Simulation summary

## rhombohedral Mg9Zn2As4Te5 (space group R-3m)
DD-r2SCANH with spin-orbit coupling results
theoretical energy gap: 1.56 eV

## TiVN2 (space group R-3m), no spin
r2SCAN results
D_calc: 5.83 g/cm³
cohesive energy: 6.29 eV/atom
electronic density of states at the Fermi level N(E_F): 0.539 per eV per atom